* In2CuLa, (001) surface slab, approximately 11 Å thick, indexed in the ordered unit cell, with Cd on the outermost In sites: DFT-r2SCAN work function Φ 3.92 eV
* tetragonal Ga4V2Sc (101) surface in I4/mmm, 8.0-Å-thick slab: DFT-HSE06 work function Φ 4.73 eV
* tetragonal Nb3Ti2N5 (110) surface in I4/mmm, 8.6-Å-thick slab: BEEF-vdW work function Φ 3.23 eV
* 211 MAX phase AlHf2C (10-10) surface, 11.2-Å-thick slab: DFT-HSE06 work function Φ 3.78 eV
* thorium monoantimonide, (110) surface slab, thickness t ≈ 11 Å: HISS work function Φ 3.59 eV
* IrB, (100) film, about 8 Å thick: DFT-HSE06 work function Φ 5.20 eV
* Al2Y4La, (11-20) surface slab, approximately 8 Å thick, indexed in the ordered unit cell, with Cd on the outermost Al sites: DFT-HSE06 work function Φ 3.33 eV
* hexagonal SnPdZr (10-10) surface in P63/mmc, 12.1-Å-thick slab: DFT-r2SCAN work function Φ 4.76 eV
* monoclinic Al7Ag4 (100) surface in C2/m, 9.1-Å-thick slab: DFT-r2SCAN work function Φ 3.92 eV
* tetragonal Al5Rh4Ru (101) surface in P4/mmm, 8.7-Å-thick slab: optPBE-vdW work function Φ 4.18 eV
* PdNi3 in R-3m, (11-20) surface, 3.9 Å film: vdW-DF2 work function Φ 5.04 eV
* InPt2Sc, (110) surface slab, ≈7 Å thick, In → Al substitution at the outermost In sites: optB86b-vdW (remark: doubtful) work function Φ 4.47 eV